{"formula": "aluminum vanadate (AlVO₄)", "sg": "Fd-3m, cubic", "xc": "DFT (r2SCAN)", "calculated band gap [eV]": 3.19}
{"formula": "Zr₂Ge", "sg": "I4/mcm, tetragonal", "xc": "hybrid DFT (HSE06)", "calculated band gap [eV]": 0.00}
{"formula": "B2 NiGa", "sg": "Pm-3m", "xc": "DFT (PBEsol)", "N(E) within ~0.4 eV of E_F [states/eV per atom]": 0.465}
{"formula": "LaCoSi₃", "sg": "I4mm, tetragonal", "xc": "TASK", "N(E) within ~0.4 eV of E_F [states/eV per atom]": 0.320}
{"formula": "2H-tungsten ditelluride", "xc": "hybrid DFT (HSE06)", "calculated band gap [eV]": 1.27, "measured": "WTe2 (1T'): band gap 0.06 eV (monolayer, film, epitaxial, approximate, spin-orbit gap, STS and ARPES)"}
{"formula": "Sr₄BiSbBr₂", "sg": "P2/m, monoclinic", "case": "1 + 1 superlattice", "xc": "hybrid DFT (HSE06)", "volume per atom [A^3/atom]": 37.8}
{"formula": "Zr₆SnPb", "sg": "P-6m2, hexagonal", "case": "1 + 1 superlattice", "xc": "PET-OMat-S (machine-learned potential)", "ΔE_f [eV/atom]": -0.26}
{"formula": "Fe₃Ni₃C₂", "sg": "P312, trigonal", "case": "2 + 2 superlattice", "xc": "DFT (PBEsol)", "ΔE_f [eV/atom]": 0.03}